First-principles data

* B4 Hf1 Ti2 (P-4m2): DFT-r2SCAN atomic volume 10.3 Å³/atom
* Au1 Rb1 Se1 (Pmma): r²SCAN+rVV10 ΔH_f -0.81 eV atom⁻¹
* MgMoAl2 (I4/mmm): DFT-r2SCAN crystal density 4.63 g/cc, cohesive energy per atom 3.83 eV atom⁻¹, total DOS at the Fermi energy 0.047 per eV per atom
* F3 Li1 Ni1 (Imm2), compare: mixture: BEEF-vdW against the same mixture formation energy from competing phases (BEEF-vdW) 31 meV/atom
* Th1 Y1 (P4/mmm): anisotropic Eliashberg theory in PBEsol T_c (aniso. Eliashberg) 2.9 K
* Cu2 Mg1 Si1 Te4 (I-42m): the Wannier-Mott model (on r²SCAN's masses and permittivity) exciton radius in the hydrogenic Wannier-Mott model 49.0 Å, excitonic binding energy E_B from the Mott–Wannier model 0.016 eV
* CaBrCl (Pca21): r²SCAN+rVV10 atomic volume 27.4 Å³/atom
* NaScS2 (P63/mmc): DFT-HSE06 calculated energy gap 2.71 eV